{"compound": "In-N bond breaking by acid hydrolysis (H3O⁺, aqueous) in the In(OH)2(H2O)-NHIn(OH)2(H2O) cluster model of InN", "system": "1 M etchant, +3 explicit H2O, hydrolytic cleavage", "method": "ωB97M-V/C-PCM//B3LYP-D4", "remark": "this method missed its lab check; the change with temperature is unreliable; the metal has fewer neighbors than in many solids, so may react far more easily than its film; the metal may hold too few waters; ωB97M-V's barriers on metals are below measured ones; forms with a further bridge, which can be much lower, were left out", "log10(k_Eyring/s⁻¹) per bond at 80 °C with 1 mol/L etchant": 0.2, "log10(k_Eyring/s⁻¹) per bond at 160 °C with 1 mol/L etchant": 2.4}
{"compound": "diffusion of the Ru vacancy along the coincidence interface of RuAl(110) with Si-terminated 3C-SiC(111)", "system": "13:20 surface unit cells, twist angle 16.1°, in-plane strain in SiC of 0.8% and -1.3%", "method": "r2SCAN", "remark": "this method missed its lab check; an idealized interface", "energy barrier to migration along [001] [eV]": 2.83, "energy barrier to migration along [1-10] [eV]": 2.83, "minimum migration barrier over directions, relative to the bulk value [eV]": 0.72, "migration barrier in the easiest direction minus the bulk's, plus the segregation energy [eV]": -0.19}
{"compound": "aqueous half-reaction [AsO2(OH)2]⁻ + 2 H⁺ + 2 e⁻ ⇌ [AsO(OH)2]⁻ + H2O", "method": "r2SCAN-D4/SMD//B3LYP-D4 with no outer waters", "remark": "the same calculation in ωB97M-V/SMD missed its lab check; the method's mean absolute error on like measurements is 0.26 V", "E° vs SHE [V]": 0.25}
{"compound": "amorphous-phase Zn2SiO4", "system": "reaction Si-O + H2O → Si-OH + H-O of one molecule with one Si-O bond, scission of one typical 1.65 Å bond, first shell of attacked Si: 4 O, of departing O: 1 Si + 2 Zn, O-centered angles involving this bond 117° and 134°", "method": "rev-vdW-DF2 on r2SCAN+rVV10 geometries", "remark": "barely checked against measurements; a learned potential made the glass; other bonds change too; probably about 0.2 eV too low, to judge by coupled cluster on molecules; the search is unsure in glasses with a metal; the highest of 2 saddles; includes the molecule's move from another atom, where it may react more easily", "activation energy E_a from the lowest-energy pre-reaction state at the bond [eV]": 1.90}
{"compound": "1L-GaS on polar 1L-Ga2S3 (α-In2Se3 type)", "system": "1x1 on 1x1, misfit strain in the polar layer, difference between its polarization states, P toward GaS minus P away", "method": "rev-vdW-DF2", "remark": "not checked against measurements", "energy change ΔE [meV/Å²]": 0.69, "change in electrostatic potential difference (top vacuum minus bottom vacuum) [V]": 2.784, "change in the mean on-site electrostatic potential of GaS referenced to that of the polar layer [V]": 1.367}
{"compound": "[PO3(OH)]2- (solvent: water)", "system": "four-coordinate tetrahedral, total spin 0", "method": "B3LYP-D4/C-PCM with 12 explicit outer waters", "average P–O distance to the oxo ligands [Å]": 1.531, "mean P–O(hydroxo) distance [Å]": 1.618, "avg. no. of H-bonds donated to outer H₂O": 1, "average hydrogen-bond number ⟨N_HB⟩ (donor: outer waters, acceptor: solute)": 8.7}
{"compound": "interstitial H near the Al2O3/Si(001) interface", "system": "7.9 Å into the Si from interface 2, the lower (001) face of Si against Al2O3, bonded to 2 Si at charge +1, bonded to 1 Si at charge -1", "method": "TASK", "remark": "one site in one model; the same calculation in HSE06 missed its lab check", "E(+1/-1) − E_V, with E_V of Si [eV]": 0.60}
{"compound": "the gas-phase ion-pair formation e⁻ + (CF3)2CHOH → CF3CH(O)CF3⁺ (rearranged) + H⁻ + e⁻", "system": "parent molecule: hexafluoroisopropanol", "method": "CCSD(T)//ωB97X-D3(BJ)", "remark": "not checked against measurements", "thermochemical reaction threshold ΔE(0 K) [eV]": 12.12}
{"compound": "pristine tungsten (110) substrate", "system": "C atom (bonded to 3 H and Si; one of 3 alike) of intact adsorbed SiMe3(NMe2), surface coverage 0.88 nm⁻²", "method": "RPBE ΔSCF on r2SCAN+rVV10 geometries", "remark": "not checked against measurements; the hole is probably overscreened in this small cell; a charge-transfer final state, so the main line may lie higher", "C 1s core-level shift vs. C bound to 3 H and Si in gas-phase DMATMS after adding the work function of the adsorbate-free surface [eV]": 0.20}
{"compound": "Si", "system": "zinc–hydrogen complex (Zn_Si–H_i), q = 0, S = 1/2, approximately C1 symmetry", "method": "DD-PBE0 on HSE06 geometries", "remark": "probably depends on the cell's size", "total hydrogen spin population [electrons]": 0.01, "total silicon spin population [electrons]": 0.90, "total zinc spin population [electrons]": 0.09}
{"compound": "the gas-phase dissociative electron attachment e⁻ + GeCl2Br2 → GeCl2Br⁻ + Br", "method": "CCSD(T)//ωB97X-D3(BJ)", "remark": "not checked against measurements", "thermochemical reaction threshold ΔE(0 K) [eV]": -0.68}
{"compound": "LiIrAl2", "space_group": "Fm-3m, No. 225", "system": "relaxed using the r2SCAN functional", "method": "PBEsol", "resistivity–mean free path product, constant-λ approximation [×10⁻¹⁶ Ω m²]": 8.45}
{"compound": "isolated neutral Si–I atom pair", "system": "lowest-energy state found, with respect to the isolated atoms", "method": "scalar-relativistic PBE0", "remark": "not checked against measurements", "energy relative to the separated atoms at R = 1.2 Å [eV]": 63.06, "energy relative to the separated atoms at R = 1.3 Å [eV]": 43.24, "energy relative to the separated atoms at R = 1.4 Å [eV]": 28.93, "energy relative to the separated atoms at R = 1.5 Å [eV]": 18.62, "energy relative to the separated atoms at R = 1.6 Å [eV]": 11.29, "energy relative to the separated atoms at R = 1.8 Å [eV]": 2.655}
{"compound": "Ga-P bond breaking by H2O in the water-solvated Ga(OH)2(H2O)-PH2 cluster model of GaP", "system": "no further explicit waters, etchant at 1 mol/L, hydrolysis", "method": "r2SCAN-D4/SMD//B3LYP-D4", "remark": "this method missed its lab check; in ωB97M-V/SMD it lies below a neighboring minimum, so is no barrier from that side; includes the metal's uptake of water; the metal may hold too few waters", "G_rel(TS2) at 25 °C (Ga–P bond rupture, isolated reactants = 0) [kJ mol⁻¹]": 10.9}
{"compound": "loss of neutral SiH3 on electron ionization of gas-phase Ir(SiH3) to leave Ir⁺ and 2 free electrons", "method": "B2GP-PLYP-D3(BJ)//ωB97X-D3(BJ)", "remark": "not checked against measurements; a ground state's spin is unsure", "thermochemical reaction threshold ΔE(0 K) [eV]": 11.94}
{"compound": "NH3-facilitated water attack on cluster-modeled GeO2 (Ge(OH)3-OGe(OH)3) with Ge-O bond rupture in an aqueous medium", "system": "with 3 extra explicit water molecules and 1 M etchant, via an associative route", "method": "ωB97M-V/SMD//B3LYP-D4", "remark": "this method missed its lab check", "electronic part (gas phase) of the Gibbs activation barrier at 25 °C [kJ mol⁻¹]": -56.4, "continuum solvation correction ΔΔG_solv to the free-energy barrier at 25 °C [kJ mol⁻¹]": 0.8, "zero-point correction to the Gibbs free energy barrier at 25 °C [kJ mol⁻¹]": 20.4, "thermal enthalpy term in the activation free energy at 25 °C [kJ mol⁻¹]": -8.3, "entropic contribution (−TΔS‡) to the Gibbs free energy of activation at 25 °C [kJ mol⁻¹]": 75.9}